Calculated properties

[r²SCAN+rVV10] Ibam SiS2(010) on P-43m Cu3NbS4(100): shortest interatomic distance across the interface = 2.35 Å
[r²SCAN+rVV10] MgF2(110) on a CaF2(110) substrate, fit 3: work per unit area to separate the interface into two free surfaces = 0.839 J/m², shortest interatomic distance across the interface = 1.93 Å, interface dipole Δ = 1.91 eV
[r²SCAN+rVV10] Ag2SO4(001) on a Si2N2O(010) substrate: work per unit area to separate the interface into two free surfaces = 1.38 J/m², shortest interatomic distance across the interface = 1.71 Å, interface dipole Δ = -0.445 eV
[DFT (r2SCAN)] beta-molybdenum diboride, partner: Cu(001), face: (0 0 1): r²SCAN adhesion energy per unit area on copper (001) = 3.54 J/m², r2SCAN wetting ratio with Cu(001) = 1.01
[HSE06 with r²SCAN's spin-orbit shift] bilayer with PtTeS on top of MoxW1−xSe2 (x = 0.25) (remark: unreliable, as it has next to no gap): computed band gap of Mo0.25W0.75Se2 = 1.74 eV, computed band gap of PtTeS = 1.23 eV
[r²SCAN+rVV10] CuAlS2(101) on a cubic LaAlO3(110) substrate, fit 2: work per unit area to separate the interface into two free surfaces = 1.53 J/m², shortest interatomic distance across the interface = 1.77 Å, interface dipole Δ = 1.51 eV
[r²SCAN+rVV10 with HSE06 band edges] W2C(010)/Si(110) interface (remark: this method failed a lab check: a barrier's change between two metals on one substrate): Schottky barrier Φn = 0.759 eV, Schottky barrier Φp = 0.357 eV
[r²SCAN+rVV10 with HSE06 band edges] AgCl(110)/Ca2SnO4(101) heterostructure: valence band step from Ca2SnO4 to AgCl = 1.07 eV, conduction band step from Ca2SnO4 to AgCl = -1.05 eV